{"formula": "(101) CaScAu4 surface", "sg": "P4/mmm, tetragonal", "case": "13.3 Å thick film", "xc": "PBEsol", "near-Fermi-level density of states (DOS, window half-width ≈ 0.2 eV) [states/eV per atom]": 0.493}
{"formula": "IrAl2", "sg": "P-62m, hexagonal", "xc": "TM", "near-Fermi-level density of states (DOS, window half-width ≈ 0.2 eV) [states/eV per atom]": 0.239}
{"formula": "RhCu5", "sg": "C2/m, monoclinic", "xc": "r²SCAN+SOC", "near-Fermi-level density of states (DOS, window half-width ≈ 0.2 eV) [states/eV per atom]": 0.456}
{"formula": "MgZr3", "sg": "Pmmn, orthorhombic", "xc": "r²SCAN+SOC", "near-Fermi-level density of states (DOS, window half-width ≈ 0.2 eV) [states/eV per atom]": 0.906}
{"formula": "Mg2Sc3Pd4", "sg": "P-3m1, trigonal", "xc": "WC", "near-Fermi-level density of states (DOS, window half-width ≈ 0.2 eV) [states/eV per atom]": 0.754}
{"formula": "(110) Cu7Al3 surface", "sg": "C2/m, monoclinic", "case": "10.7 Å thick film", "xc": "PBEsol", "near-Fermi-level density of states (DOS, window half-width ≈ 0.2 eV) [states/eV per atom]": 0.332}
{"formula": "(11-20) Ta4Al2CN surface", "sg": "P-3m1, trigonal", "case": "6.0 Å thick film", "xc": "r2SCAN", "near-Fermi-level density of states (DOS, window half-width ≈ 0.2 eV) [states/eV per atom]": 0.591}
{"formula": "Y2CoZn", "sg": "Fm-3m", "case": "(110) surface, 7.2 Å film", "xc": "r²SCAN+rVV10", "near-Fermi-level density of states (DOS, window half-width ≈ 0.2 eV) [states/eV per atom]": 0.842}
{"formula": "(001) ZrNi4P2 surface", "sg": "P42/mnm, tetragonal", "case": "3.5 Å thick film", "xc": "LDA", "near-Fermi-level density of states (DOS, window half-width ≈ 0.2 eV) [states/eV per atom]": 0.883}
{"formula": "Ag2Cu2In", "sg": "R-3m", "case": "(10-11) surface, 5.0 Å film", "xc": "r2SCAN", "near-Fermi-level density of states (DOS, window half-width ≈ 0.2 eV) [states/eV per atom]": 0.345}
{"formula": "(11-20) Zr4SnC2Se surface", "sg": "P-6m2, hexagonal", "case": "6.8 Å thick film", "xc": "PBEsol", "near-Fermi-level density of states (DOS, window half-width ≈ 0.2 eV) [states/eV per atom]": 0.675}
{"formula": "ScHf2Zn9", "case": "(100) film, about 8 Å thick (on the ordered crystal's own axes)", "xc": "HSE06", "near-Fermi-level density of states (DOS, window half-width ≈ 0.2 eV) [states/eV per atom]": 0.432}
{"formula": "BaIrPdIn2", "sg": "P4/nmm", "case": "(100) surface, 9.3 Å film", "xc": "r²SCAN+SOC", "near-Fermi-level density of states (DOS, window half-width ≈ 0.2 eV) [states/eV per atom]": 0.558}
{"formula": "WRh", "case": "(110) slab, thickness ≈ 8 Å, indexed as {100} in the underlying cubic cell", "xc": "PBEsol", "near-Fermi-level density of states (DOS, window half-width ≈ 0.2 eV) [states/eV per atom]": 0.996}
{"formula": "(001) CaLa4N4 surface", "sg": "I4/m, tetragonal", "case": "5.3 Å thick film", "xc": "PBEsol", "near-Fermi-level density of states (DOS, window half-width ≈ 0.2 eV) [states/eV per atom]": 0.444}
{"formula": "(110) Mn2FeSn surface", "sg": "F-43m, cubic", "case": "4.2 Å thick film", "xc": "r²SCAN+rVV10", "near-Fermi-level density of states (DOS, window half-width ≈ 0.2 eV) [states/eV per atom]": 0.597, "spin polarisation in the vicinity of the Fermi level [%]": -50.59, "highest spin moment of any atom [μB]": 4.207}
{"formula": "Hf4SbAs2P", "sg": "P-6m2", "case": "(11-20) surface, 3.8 Å film", "xc": "HSE06", "near-Fermi-level density of states (DOS, window half-width ≈ 0.2 eV) [states/eV per atom]": 0.388}
{"formula": "(100) HfCuSiAs surface", "sg": "P4/nmm, tetragonal", "case": "5.4 Å thick film", "xc": "rMS-RPBEl", "near-Fermi-level density of states (DOS, window half-width ≈ 0.2 eV) [states/eV per atom]": 0.682}
{"formula": "CoAu8", "sg": "I4/mmm", "xc": "r²SCAN+rVV10", "remark": "not the ground state; doubtful: the run may have ended in a false, metastable or unconverged electronic or spin state", "near-Fermi-level density of states (DOS, window half-width ≈ 0.2 eV) [states/eV per atom]": 0.490, "spin polarisation in the vicinity of the Fermi level [%]": -47.64, "highest spin moment of any atom [μB]": 2.267}
{"formula": "(100) La2ScGe2 surface", "sg": "P4/mbm, tetragonal", "case": "11.2 Å thick film", "xc": "BEEF-vdW", "near-Fermi-level density of states (DOS, window half-width ≈ 0.2 eV) [states/eV per atom]": 1.020}
{"formula": "(010) W2Mo2Co surface", "sg": "Cm, monoclinic", "case": "4.7 Å thick film", "xc": "r2SCAN", "near-Fermi-level density of states (DOS, window half-width ≈ 0.2 eV) [states/eV per atom]": 0.867, "spin polarisation in the vicinity of the Fermi level [%]": -4.23, "highest spin moment of any atom [μB]": 1.823}
{"formula": "(100) Hf3C2O surface", "sg": "C2/m, monoclinic", "case": "14.6 Å thick film", "xc": "v2-sregTM", "near-Fermi-level density of states (DOS, window half-width ≈ 0.2 eV) [states/eV per atom]": 0.400}
{"formula": "HfTi2O", "case": "(100) slab, about 9 Å thick, orientation given in the ordered crystal's axes, with molybdenum in place of the outermost titanium", "xc": "HSEsol+SOC", "near-Fermi-level density of states (DOS, window half-width ≈ 0.2 eV) [states/eV per atom]": 0.440}
{"formula": "Au5In2Sb2", "sg": "P-3m1", "case": "(0001) surface, 13.6 Å film", "xc": "r2SCAN", "remark": "doubtful", "near-Fermi-level density of states (DOS, window half-width ≈ 0.2 eV) [states/eV per atom]": 0.478}